fcc Ir(110) with one adsorbed C atom per cell, 125 Å² surface cell / r2SCAN meta-GGA / mean Ir-C nearest-neighbour distance for bonds between added atoms and the substrate: 2.02 Å